Calculated properties

compound & space group & case & functional & result \\
\hline
Zr3Ge(001) slab & #86 & terminated by Zr over Zr and ZrGe & r2SCAN meta-GGA & Zr surface-atom displacement along the outward normal, referenced to the slab center -0.11 Å \\
La4GeSb2Se & P2/m & (100) surface, ending in half a plane of SbSe over 2 La & r²SCAN+rVV10 & Sb surface-atom displacement along the outward normal, referenced to the slab center -0.14 Å; Se surface-atom displacement along the outward normal, referenced to the slab center -0.28 Å \\
KZnAs(11-20) slab & #194 & terminated by KZnAs over KZnAs & r²SCAN+rVV10 & K surface-atom displacement along the outward normal, referenced to the slab center 0.27 Å; Zn surface-atom displacement along the outward normal, referenced to the slab center -0.54 Å; As surface-atom displacement along the outward normal, referenced to the slab center 0.18 Å \\
Na2ZrGe2O7(1-10) slab & #2 & terminated by O over O and Na & r2SCAN meta-GGA & O surface-atom displacement along the outward normal, referenced to the slab center -0.71 Å \\